The complex formed by a Cl-for-O substitution and a F-for-O substitution in alpha-aluminium oxide (charge -1, spin 1/2, about C1 symmetry, nucleus: Al with 1 F at 1.80 Å, 2 O at 1.87 to 1.94 Å and 1 Cl at 2.43 Å, part of the defect and with the most spin) was studied in DD-PBE0 on HSE06 geometries (remark: this charge is never the stable one; the isotropic part lacks core polarization), where its a_iso(²⁷Al) equals 7.34 MHz and its ²⁷Al anisotropic hyperfine constant b (A∥ = a + 2b) equals 45.5 MHz. Within DD-PBE0 on HSE06 geometries, the complex formed by a Zn-for-Al substitution and a Zn-for-Al substitution in wurtzite aluminium nitride (charge -1, spin 1/2, about Cs symmetry, nucleus: Al with 4 N at 1.87 to 1.91 Å, 4.36 Å from the atom with the most spin, mean of 2 alike) (remark: the isotropic part lacks core polarization) is found to have an a_iso(²⁷Al) of -4.14 MHz and a ²⁷Al anisotropic hyperfine constant b (A∥ = a + 2b) of 0.58 MHz.